crystal & space group & theory & computed E$_g$ [eV] \\
\hline
ordered Hf$_{0.8}$Ti$_{0.2}$S$_{0.2}$Se$_{1.8}$ & P3m1 & sX-LDA & 0.57 \\